Relaxed structures from a DFT study of the etch step CF3I(g) → CF3 (on 1 In) + I (on 1 P) (CF3I breaking its C-I bond) on bare InP(110)

They can include metastable forms and reference structures, such as a clean host or a free molecule. Learned potentials proposed many of the starting structures, and made any amorphous part.

A slab (CF3IIn30P30), relaxed in r2SCAN+rVV10 with the first 24 atoms held:
65
Lattice="12.4857 0 0 0 11.7716 0 0 0 25" pbc="T T F"
P 2.082 1.655 6
P 6.243 1.657 6.001
P 10.404 1.655 6
P 2.081 7.543 6.002
P 6.243 7.545 6.001
P 10.405 7.543 6.002
In 0 0.414 6.651
In 4.163 0.413 6.651
In 8.323 0.413 6.651
In 0 6.3 6.651
In 4.162 6.301 6.651
In 8.323 6.301 6.651
In 2.083 2.927 8.23
In 6.243 2.928 8.231
In 10.403 2.927 8.23
In 2.08 8.813 8.234
In 6.243 8.815 8.232
In 10.406 8.813 8.234
P 0 4.403 8.308
P 4.162 4.407 8.311
P 8.323 4.407 8.311
P 0 10.293 8.313
P 4.161 10.292 8.313
P 8.325 10.292 8.313
In 4.158 0.023 10.385
In 8.321 0.012 10.394
In 12.483 0.012 10.394
P 2.076 1.512 10.391
P 6.243 1.515 10.39
P 10.4 1.512 10.392
In 0.007 5.882 10.394
In 4.156 5.891 10.391
In 8.334 5.895 10.39
P 2.08 7.392 10.392
P 6.245 7.38 10.377
P 10.414 7.391 10.392
P 4.157 10.299 12.441
P 0.013 4.384 12.471
P 4.157 4.396 12.467
P 8.321 4.416 12.475
In 2.08 8.819 12.544
In 6.229 8.829 12.497
In 10.403 8.822 12.541
P -0.001 10.296 12.474
P 8.32 10.296 12.477
In 2.096 2.886 12.578
In 6.243 2.922 12.556
In 10.405 2.928 12.552
In 8.332 0.425 14.14
In 4.105 6.289 14.117
In 8.339 6.313 14.129
In 12.465 6.287 14.114
In 4.212 0.302 14.239
In 0.022 0.409 14.152
P 6.207 7.532 14.719
P 2.119 1.613 14.803
P 6.259 1.672 14.776
P 10.421 1.656 14.782
P 2.045 7.544 14.78
P 10.405 7.558 14.784
I 4.85 9.866 16.577
F 2.446 11.167 17.692
F 4.153 0.722 17.753
C 3.755 11.236 17.928
F 3.978 10.889 19.192

A slab (CF3IIn30P30), relaxed in r2SCAN+rVV10 with the first 24 atoms held:
65
Lattice="12.4857 0 0 0 11.7716 0 0 0 25" pbc="T T F"
P 2.082 1.655 6
P 6.243 1.657 6.001
P 10.404 1.655 6
P 2.081 7.543 6.002
P 6.243 7.545 6.001
P 10.405 7.543 6.002
In 0 0.414 6.651
In 4.163 0.413 6.651
In 8.323 0.413 6.651
In 0 6.3 6.651
In 4.162 6.301 6.651
In 8.323 6.301 6.651
In 2.083 2.927 8.23
In 6.243 2.928 8.231
In 10.403 2.927 8.23
In 2.08 8.813 8.234
In 6.243 8.815 8.232
In 10.406 8.813 8.234
P 0 4.403 8.308
P 4.162 4.407 8.311
P 8.323 4.407 8.311
P 0 10.293 8.313
P 4.161 10.292 8.313
P 8.325 10.292 8.313
In 4.159 0.015 10.393
In 8.322 0.009 10.398
In 12.482 0.008 10.394
P 2.075 1.505 10.387
P 6.243 1.51 10.386
P 10.403 1.509 10.391
In 0.005 5.885 10.394
In 4.154 5.896 10.385
In 8.336 5.9 10.385
P 2.078 7.397 10.395
P 6.245 7.382 10.375
P 10.414 7.396 10.395
P 4.15 4.388 12.449
In 6.245 2.928 12.541
P 0.012 4.391 12.474
P 8.328 4.41 12.459
In 6.233 8.824 12.5
In 10.4 8.823 12.547
P 0 10.293 12.477
P 4.163 10.302 12.465
P 8.317 10.3 12.488
In 2.087 2.884 12.567
In 10.408 2.922 12.554
In 2.085 8.823 12.55
In 0.013 0.412 14.147
In 4.098 6.266 14.107
In 8.358 6.293 14.122
In 12.476 6.291 14.123
In 4.216 0.334 14.239
In 8.319 0.429 14.158
P 6.212 7.486 14.695
P 2.11 1.62 14.796
P 6.257 1.707 14.772
P 10.417 1.658 14.787
P 2.062 7.545 14.786
P 10.409 7.554 14.788
I 5.402 9.905 16.586
F 4.007 0.592 17.52
C 4.936 11.539 18.014
F 6.03 0.478 18.279
F 4.477 11.027 19.154

A slab (CF3IIn30P30), relaxed in r2SCAN+rVV10 with the first 24 atoms held:
65
Lattice="12.4857 0 0 0 11.7716 0 0 0 25" pbc="T T F"
P 2.082 1.655 6
P 6.243 1.657 6.001
P 10.404 1.655 6
P 2.081 7.543 6.002
P 6.243 7.545 6.001
P 10.405 7.543 6.002
In 0 0.414 6.651
In 4.163 0.413 6.651
In 8.323 0.413 6.651
In 0 6.3 6.651
In 4.162 6.301 6.651
In 8.323 6.301 6.651
In 2.083 2.927 8.23
In 6.243 2.928 8.231
In 10.403 2.927 8.23
In 2.08 8.813 8.234
In 6.243 8.815 8.232
In 10.406 8.813 8.234
P 0 4.403 8.308
P 4.162 4.407 8.311
P 8.323 4.407 8.311
P 0 10.293 8.313
P 4.161 10.292 8.313
P 8.325 10.292 8.313
In 0.002 0.009 10.393
In 4.161 0.008 10.394
In 8.325 0.007 10.393
P 2.082 1.508 10.389
P 6.243 1.504 10.386
P 10.406 1.506 10.388
In 4.162 5.897 10.39
In 8.324 5.901 10.387
In 12.484 5.895 10.386
P 2.079 7.393 10.389
P 6.242 7.398 10.393
P 10.406 7.397 10.391
In 2.076 2.922 12.548
In 6.24 2.935 12.53
In 10.408 2.927 12.542
P 0 4.408 12.463
P 4.156 4.404 12.467
P 8.327 4.403 12.458
In 2.085 8.814 12.544
In 10.407 8.816 12.55
P 0.002 10.294 12.475
P 4.163 10.294 12.469
P 8.322 10.291 12.475
In 6.24 8.812 12.556
In -0.001 0.419 14.135
In 8.325 0.422 14.126
In 0 6.301 14.122
In 4.164 6.296 14.129
In 8.332 6.291 14.12
In 4.138 0.375 14.18
P 2.071 1.671 14.781
P 6.243 1.669 14.761
P 10.403 1.663 14.778
P 2.083 7.541 14.774
P 6.251 7.526 14.779
P 10.406 7.54 14.779
I 5.052 10.927 16.95
F 4.19 8.205 17.661
F 2.577 9.634 17.823
C 3.867 9.43 18.044
F 4.11 9.554 19.344
